Calculated properties

Task: estimate the r2SCAN result for Cr5NiRh6 (Immm).
Answer: (ρλ)_max (worst transport axis) 17.9 ×10⁻¹⁶ Ω m²

Task: estimate the r2SCAN result for CuTi2S4 (R-3m).
Answer: (ρλ)_max (worst transport axis) 59.9 ×10⁻¹⁶ Ω m² and spin polarization of the current 73 %

Q: What does r2SCAN+rVV10 give for Nb2Se6V (P-1, #2)?
A: The (ρλ)_max (worst transport axis) is 700 ×10⁻¹⁶ Ω m².

Q: What does r2SCAN give for HfTiAu6 (Pmm2)?
A: The (ρλ)_max (worst transport axis) is 25.0 ×10⁻¹⁶ Ω m² and the spin polarization of the current is -20 %.

Q: What does r2SCAN+rVV10 give for CoPSrZn (P4/nmm, #129)?
A: The (ρλ)_max (worst transport axis) is 45.8 ×10⁻¹⁶ Ω m² and the spin polarization of the current is 9 %.

Task: estimate the r2SCAN result for AuSn (Cmcm, #63).
Answer: (ρλ)_max (worst transport axis) 9.78 ×10⁻¹⁶ Ω m²

Task: estimate the r2SCAN+rVV10 result for MgInAs (R-3m).
Answer: (ρλ)_max (worst transport axis) 65.0 ×10⁻¹⁶ Ω m²

Q: What does r2SCAN give for Ag5Ca6 (Immm, #71)?
A: The (ρλ)_max (worst transport axis) is 18.2 ×10⁻¹⁶ Ω m².

Task: estimate the r2SCAN result for Ag2B2Pt5Zn (P4/mbm, #127).
Answer: (ρλ)_max (worst transport axis) 22.7 ×10⁻¹⁶ Ω m²

Task: estimate the r2SCAN result for CaSn5Sr2 (Cmcm, #63).
Answer: (ρλ)_max (worst transport axis) 52.3 ×10⁻¹⁶ Ω m²

Task: estimate the r2SCAN result for CuSiZr (P4/nmm, #129).
Answer: (ρλ)_max (worst transport axis) 13.9 ×10⁻¹⁶ Ω m²

Q: What does r2SCAN give for RhScSn2 (Cmcm, #63)?
A: The (ρλ)_max (worst transport axis) is 21.4 ×10⁻¹⁶ Ω m².

Q: What does r2SCAN give for Rh5Ir6Zn (Immm)?
A: The (ρλ)_max (worst transport axis) is 12.1 ×10⁻¹⁶ Ω m².

Task: estimate the r2SCAN result for AuPt9Ti2 (P4/mmm, #123).
Answer: (ρλ)_max (worst transport axis) 19.7 ×10⁻¹⁶ Ω m²

Q: What does r2SCAN give for Co2Ir2Rh (Cmmm, #65)?
A: The (ρλ)_max (worst transport axis) is 23.8 ×10⁻¹⁶ Ω m².

Task: estimate the r2SCAN result for LaZn5 (Cmmm, #65).
Answer: (ρλ)_max (worst transport axis) 16.7 ×10⁻¹⁶ Ω m²

Task: estimate the r2SCAN result for EuOsRhSi2 (I-4m2, #119).
Answer: (ρλ)_max (worst transport axis) 17.9 ×10⁻¹⁶ Ω m² and spin polarization of the current -21 %

Q: What does r2SCAN give for NiP3Si3 (P21, #4)?
A: The (ρλ)_max (worst transport axis) is 65.2 ×10⁻¹⁶ Ω m².

Task: estimate the r2SCAN result for CaAu11Ge (C2/m).
Answer: (ρλ)_max (worst transport axis) 18.5 ×10⁻¹⁶ Ω m²

Q: What does r2SCAN give for Y3Ir2Si3 (Cmcm)?
A: The (ρλ)_max (worst transport axis) is 43.0 ×10⁻¹⁶ Ω m².

Q: What does r2SCAN give for AlGa4Zn7 (P-3m1, #164)?
A: The (ρλ)_max (worst transport axis) is 9.53 ×10⁻¹⁶ Ω m².

Task: estimate the r2SCAN result for NdZn3 (Pnma, #62).
Answer: (ρλ)_max (worst transport axis) 19.0 ×10⁻¹⁶ Ω m²

Task: estimate the r2SCAN result for Mg2Cu2Ga (Immm).
Answer: (ρλ)_max (worst transport axis) 18.3 ×10⁻¹⁶ Ω m²

Q: What does r2SCAN give for Ba2NiP3 (P21/c, #14)?
A: The (ρλ)_max (worst transport axis) is 73.5 ×10⁻¹⁶ Ω m².